Calculated properties

TaNbS3 [Cm] by r²SCAN → ρ_calc 6.65 g/cm3, E_compound − E_competing phases 58 meV/atom, cohesive energy per atom 5.90 eV per atom
HgCd3In5Ga3S16 [R3m] by r²SCAN → volume 22.1 Å³ per atom
Ti2GeO6 [Pbcn], neutral O vacancy defect (Vac_O) by r²SCAN → vacancy-induced change in total magnetic moment 0.00 Bohr magnetons
TaNb2SnC2 [P63/mmc], (10-10) surface by r²SCAN → workfunction 3.61 eV
Ba5W4O15 [P-3m1] by r2SCAN+rVV10 → ρ_calc 8.45 g/cm3, E_compound − E_competing phases 40 meV/atom, cohesive energy per atom 6.50 eV per atom, density of states at the Fermi energy 0.12 per eV per atom
B2O3 [R-3c] by r²SCAN → calculated band gap E_g 5.54 eV [experimental value: B2O3 (α, hexagonal, P3121): band gap 9.0 eV]
Ni18ZnGa11Al6 [Pm] by r²SCAN → ρ_calc 7.99 g/cm3, E_compound − E_competing phases 22 meV/atom, cohesive energy per atom 4.30 eV per atom, density of states at the Fermi energy 0.41 per eV per atom
Be2Sn2AsP3 [C2] by r²SCAN → lowest E_f (antisite pair) 1.03 eV